Formula; Symmetry; Theory; Result
Li2SrTaNbO7; #107; GGA-PBE; calculated E_gap 1.59 eV
HfTi2TaSi8; #6; r²SCAN; density of states within about 0.4 eV of the Fermi energy 0.346 states/eV per atom